{"compound": "silicon-I", "system": "antimony–vacancy pair (E center), charge -2, spin 1/2, about D3d symmetry, nucleus: Si with 4 Si at 2.36 to 2.39 Å, 2.39 Å from the atom with the most spin, mean of 6 alike", "method": "hybrid DFT (HSE06)", "remark": "probably depends on the cell's size; sensitive to the k-mesh; rough, as it's sensitive to the k-mesh; the isotropic part lacks core polarization", "isotropic ²⁹Si hyperfine coupling a [MHz]": -13.2, "axial ²⁹Si hyperfine coupling b (A∥ = a + 2b) [MHz]": -2.65}
{"compound": "4H-SiC", "space_group": "P63mc", "system": "Cu on Si's site, 4H polytype, charge -2, spin 1/2, on the hexagonal site of Si, about Cs symmetry, nucleus: Si with 4 C at 1.81 to 1.91 Å, 3.06 Å from the atom with the most spin, mean of 2 alike", "method": "DD-PBE0 on HSE06 geometries", "remark": "the isotropic part lacks core polarization", "isotropic ²⁹Si hyperfine coupling a [MHz]": -10.3, "axial ²⁹Si hyperfine coupling b (A∥ = a + 2b) [MHz]": -0.79}
{"compound": "β-Si3N4", "space_group": "P63/m", "system": "interstitial O, charge -1, spin 1/2, about Cs symmetry, nucleus: Si with 4 N at 1.74 Å, 3.06 Å from the atom with the most spin", "method": "hybrid DFT (HSE06)", "remark": "this charge is never the stable one; the isotropic part lacks core polarization", "isotropic ²⁹Si hyperfine coupling a [MHz]": -0.89, "axial ²⁹Si hyperfine coupling b (A∥ = a + 2b) [MHz]": -0.53}
{"compound": "α-quartz silicon dioxide", "system": "iron at an interstitial site, charge +1, spin 3/2, about C2 symmetry, nucleus: Si with 4 O at 1.59 to 1.64 Å, 2.73 Å from the atom with the most spin", "method": "hybrid DFT (HSE06)", "remark": "the isotropic part lacks core polarization", "isotropic ²⁹Si hyperfine coupling a [MHz]": 1.83, "axial ²⁹Si hyperfine coupling b (A∥ = a + 2b) [MHz]": -0.74}